Calculated properties

| crystal | symmetry | method | result |
|---|---|---|---|
| Zr₄Ir₃ | R3̄m | r²SCAN | nearest neighbours (Zr–Ir) 2.77 Å |
| PdAlO₂ | R3̄m | r²SCAN | formation energy -2.23 eV/atom |